Computed values

paramontroseite VO$_{2}$ (biaxially strained by -1% in the (001) plane) was studied in HSE06 hybrid DFT, where its net moment equals 0.33 μB per atom.
As measured, unstrained Mn3Ge (D0_22, I4/mmm) has a saturation moment per atom of 0.23 μB (298 K, composition Mn3.4Ge). Within HSEsol, L12 Mn$_{3}$Ge (biaxially strained by +1% in the (001) plane) is found to have a net moment of 3.18 μB per atom.
rhombohedral Co3 Ru1 in R$\bar{3}$m was studied in HISS, where its net moment equals 1.76 μB per atom.
Within rVV10, MgV2Cl6 in C2/m (remark: not the ground state) is found to have a net moment of 0.67 μB per atom.
Within MVS, trigonal C6 Cu3 Fe1 N6 in P$\bar{3}$1m is found to have a net moment of 0.06 μB per atom.
Within WC, orthorhombic Co2 W1 in Immm is found to have a net moment of 0.26 μB per atom.
Within optB88-vdW, wolframite-type NiMoO4 in P2/c (+1% biaxial strain in the (010) plane) (remark: not the ground state) is found to have a net moment of 0.33 μB per atom.
Within DD-r2SCANH, cubic MnZrF6 in Fm-3m is found to have a net moment of 0.62 μB per atom.
Within SCAN+rVV10, tetragonal Fe5 Ni1 in P4/mmm (remark: not the ground state) is found to have a net moment of 2.41 μB per atom.
Within HSEsol, SrCaFe4Ge4 in Cmmm is found to have a net moment of 1.12 μB per atom.
Within DFT-LDA, 1T-VSe$_{2}$ (+1% strain applied along the [0001] axis) is found to have a net moment of 0.00 μB per atom.
monoclinic Cl4 Mo1 O1 Tl1 in C2 was studied in r2SCAN meta-GGA, where its net moment equals 0.14 μB per atom.
Within DFT (PBEsol), rhombohedral Cr1 I6 Na2 Sn1 in R3 is found to have a net moment of 0.40 μB per atom.
NdFeSi3 in Fmm2 was studied in r2SCAN meta-GGA, where its net moment equals 0.64 μB per atom.
orthorhombic Co1 Cu1 In1 Ni1 in Pmmm was studied in r2SCAN+rVV10, where its net moment equals 0.39 μB per atom.
cubic F6 In2 Mn1 Zn1 in Fm$\bar{3}$m (biaxially strained by -1% in the (110) plane) was studied in HSE06 hybrid DFT, where its net moment equals 0.50 μB per atom.
Within RS-DDH, rhombohedral Ge1 Ni1 O6 Y2 in R$\bar{3}$ is found to have a net moment of 0.20 μB per atom.
triclinic F4 Mo1 N2 in P$\bar{1}$ (-0.8% strain applied along the [100] axis) was studied in r2SCAN+rVV10, where its net moment equals 0.29 μB per atom.
tetragonal Ba2 O6 Ru1 Sr1 in I4/m was studied in optB86b-vdW (remark: not the ground state), where its net moment equals 0.20 μB per atom.
Within r2SCAN meta-GGA, CoSnO3 in R-3 is found to have a net moment of 0.60 μB per atom.
cubic Nb1 Rh1 Sb1 in F$\bar{4}$3m was studied in AM05, where its net moment equals 0.00 μB per atom.
tetragonal Al1 In1 Mn1 in P4$_{2}$/mmc was studied in HSE06 hybrid DFT (remark: not the ground state), where its net moment equals 1.16 μB per atom.
tetragonal Mn1 Pr1 Si1 in P4/nmm was studied in DFT (PBEsol), where its net moment equals 1.29 μB per atom.
tetragonal Al2 Eu1 Ni1 Zn1 in I4mm was studied in DFT (PBEsol), where its net moment equals 1.36 μB per atom.